Simulation summary

Formula  Space group  Case  Theory  Remark  Magnetization M [μB/atom]
RePt2SSe5  P3m1  -  rVV10+SOC  -  0.11
rhombohedral GaRhCr₃V₃  R3, no. 146  in the unit cell of V₃Mo₃RhGa  optB86b-vdW  doubtful  0.31
wurtz-kesterite FeAg₂SiS₄  -  90° spin spiral  DFT-PBEsol  -  0.00
CsCoS2  Immm  -2.25% biaxial strain in the (100) plane  DFT-HSE06  doubtful: the run may have ended in a false, metastable or unconverged electronic or spin state  0.25
orthorhombic CuMn₃  Pmmn, no. 59  -2.25% strain along [001], no Poisson relaxation  DFT-r2SCAN  doubtful  0.70
cubic CoCa₃O  Pm3̄m, no. 221  uud state  DFT (LDA)  -  0.06
Fe4CoPd2Ni  I4/mmm  +1.2% biaxial strain in the (001) plane  DFT-HSE06  -  1.99
rhombohedral TbNaSe₂  R3̄m, no. 166  ε_biax = +1.5% in the (112̄0) plane  DFT-PBEsol  -  1.50